Calculated properties

HSE06 on r2SCAN+rVV10 geometries run on rock salt AlN with Fe on 4.17% of the cation sites, stress-free, one quasi-random Al46Fe2N48 cell (remark: not checked against measurements) finished: valence band offset relative to the wurtzite phase (anion-aligned) = 0.78 eV, conduction band minimum relative to that of the wurtzite phase, anion-aligned = -0.44 eV
HSE06 on r2SCAN+rVV10 geometries run on B1-phase GaN with Mg occupying 12.5% and Sn occupying 12.5% of cation sites, fully relaxed, single Ga36Mg6Sn6N48 SQS (remark: not checked against measurements) finished: valence band offset relative to the wurtzite phase (anion-aligned) = -0.23 eV, conduction band minimum relative to that of the wurtzite phase, anion-aligned = -0.20 eV
HSE06 on r2SCAN+rVV10 geometries run on B1-phase AlN with Mg occupying 12.5% and Ge occupying 12.5% of cation sites, fully relaxed, single Al36Mg6Ge6N48 SQS (remark: not checked against measurements) finished: valence band offset relative to the wurtzite phase (anion-aligned) = -0.03 eV, conduction band minimum relative to that of the wurtzite phase, anion-aligned = 0.17 eV
HSE06 on r2SCAN+rVV10 geometries run on layered hexagonal (held flat) GaN with As on 4.17% of the anion sites, stress-free, Ga48N46As2 cell (remark: not checked against measurements) finished: valence band offset relative to the wurtzite phase (anion-aligned) = 0.24 eV, conduction band minimum relative to that of the wurtzite phase, anion-aligned = -0.10 eV